DFT results

cubic perovskite rubidium magnesium fluoride | DFT-LDA | formation energy per atom: -3.77 eV atom⁻¹
cubic BiRb3 (space group #225) | PBE+D3 | formation energy per atom: -0.34 eV atom⁻¹
tetragonal Ba4O15Sn5Sr (space group #123) | LAK (remark: doubtful: it includes the strain energy of another functional's geometry) | formation energy per atom: -2.53 eV atom⁻¹
cubic Ni4N (tetranickel nitride) (space group #215) | WC (remark: doubtful: it includes the strain energy of another functional's geometry) | formation energy per atom: 0.14 eV atom⁻¹